DFT results

When Mg4W2O9 in C2/c is calculated with r2SCAN+U, the site moments (W) is 0.39 μB.

We ran DFT-r2SCAN on CaTiN2 in Pna21 and found that its mean electron effective mass is 0.98 electron masses.

We ran DFT-HSE06 on magnesium ferrite in C2/m and found that its computed least direct gap is 3.61 eV.

We ran DFT-r2SCAN on Na3Ca3InP4 in P63mc and found that its mean electron effective mass is 0.42 electron masses.

When Cs3Fe2F9 in P63/mmc is calculated with r2SCAN+U, the field gradient Vzz (Fe) is 2.31 ×10²¹ V/m² and the field gradient's asymmetry (Fe) is 0.00.

We ran DFT-r2SCAN on LaFeAl11 in C2/m and found that its electrons per atom (filled shells, Al 3p) is 2.1 and its band centre from the Fermi level (filled shells, Al 3p) is -4.17 eV.

We ran DFT-r2SCAN on Ag4MgF7 in C2/m and found that its field gradient Vzz (Mg) is -1.46 ×10²¹ V/m², its field gradient's asymmetry (Mg) is 0.73, its quadrupole coupling size (Mg) is 7.03 MHz and its highest NQR line (Mg) is 1.94 MHz.

When Sc2AsSe in P4/mmm is calculated with DFT-r2SCAN, the interband ε2 (3 eV) is 8.4 and the interband ε2 (5 eV) is 9.3.